1. Ru(0001), with a quarter layer of O in hcp hollows (2×2), surface Ru atom (bonded to 9 Ru, and to Cl of the adsorbate; 1.2 Å below the adsorbate-free surface's top heavy atom; one of 3 alike) beside reacted SiMeCl3 (split into CH3ClSi (on O and Ru) and 2 × Cl (on Ru)), coverage 0.99 per nm²: RPBE ΔSCF on r2SCAN+rVV10 geometries (remark: its lab check passed, but had no case like this; other products may be lower) core-level Ru 3d5/2 binding energy (from the Fermi level, calibrated to one measured line) 279.70 eV, core-level Ru 3d5/2 binding-energy shift (relative to the substrate's own line) -0.29 eV